hybrid DFT (HSE06) run on interstitial H in a-InGaZnO4 cooled at a rate of 3 K ps⁻¹, mean over the 5 sites having 1 In and 1 Zn as neighbours (remark: a learned potential made the glass; not checked against measurements; in r2SCAN it would probably ionise first at some sites) finished: lowest saddle-point energy relative to the initial site for one H hop between metals, q = -1 = 0.70 eV
DFT (r2SCAN) run on interstitial H2 in amorphous InGaZnO_x (In:Ga:Zn = 5:1:6), averaged over void-adjacent sites (remark: a learned potential made the glass; not checked against measurements) finished: lowest single-step barrier for H2 → M–H + OH (q = 0) = 0.42 eV, lowest single-hop diffusion barrier for H2 (q = 0) = 1.05 eV
hybrid DFT (HSE06) run on V_OH defect (one H inside an O vacancy) in a-In-Ga-Zn-O with In:Ga:Zn = 1:4:1, average of 4 sites, each coordinated by 3 Ga (remark: a learned potential made the glass; not checked against measurements) finished: lowest saddle-point energy relative to the initial site for one H hop between metals, q = +1 = 1.97 eV
HISS run on H2 as a molecular interstitial in an amorphous oxide with cation composition In:Zn = 1:5, averaged over void-adjacent sites (remark: a learned potential made the glass; not checked against measurements) finished: lowest single-step barrier for H2 → M–H + OH (q = 0) = 0.48 eV, lowest single-hop diffusion barrier for H2 (q = 0) = 0.70 eV
hybrid DFT (HSE06) run on an O vacancy in amorphous In-Zn oxide (In:Zn = 1:2), mean over 8 sites with 1 In + 3 Zn around the O site (remark: a learned potential made the glass; not checked against measurements) finished: Ea,min (single vacancy hop, q = +2) = 0.61 eV
hybrid DFT (HSE06) run on an O vacancy holding two H in amorphous In2O3, mean over sites (remark: a learned potential made the glass; not checked against measurements; in r2SCAN it would probably ionise first at some sites) finished: lowest single-step Ea (2 M–H → M–H + O–H, q = 0) = 1.21 eV, lowest saddle-point energy relative to the initial site for one H hop between metals, q = 0 = 0.70 eV
hybrid DFT (HSE06) run on H_i defect in amorphous In-Ga-Zn oxide, cation ratio In:Ga:Zn = 2:2:1, site-averaged (remark: a learned potential made the glass; not checked against measurements) finished: Em,min for one proton hop to another O, q = +1 = 0.68 eV
DFT (r2SCAN) run on interstitial H2 in amorphous InGaZnO_x (In:Ga:Zn = 1:3:2), averaged over void-adjacent sites (remark: a learned potential made the glass; not checked against measurements) finished: lowest single-step barrier for H2 → M–H + OH (q = 0) = 0.77 eV, lowest single-hop diffusion barrier for H2 (q = 0) = 0.95 eV